First-principles data

Q: What does DFT-PBEsol give for CaMo2O5 (Pmmn) (on the lattice of CaV2O5)?
A: The lowest optical phonon at the zone centre (negative if imaginary) is -231.5 cm⁻¹.